{"formula": "MoCp(CO)2(NO) adsorbed on Mo(110) precovered with 4.6 H per nm²", "case": "1.75 nm² cell", "xc": "RPBE//rev-vdW-DF2", "remark": "the same calculation in rev-vdW-DF2 missed its lab check on clean surfaces; an adsorbed state may be short-lived; it may split as it lands", "E_ads − E_ads(clean surface), positive if weaker [eV]": 0.09}
{"formula": "Ir(CH2CHCH2)2 adsorbed on CH3C-precovered Ir(111) with 3.7 CH3C per nm²", "case": "1.61 nm² cell", "xc": "RPBE//rev-vdW-DF2", "remark": "the same calculation in rev-vdW-DF2 missed its lab check on clean surfaces; the clean surface's cell may differ in width", "E_ads − E_ads(clean surface), positive if weaker [eV]": 0.89}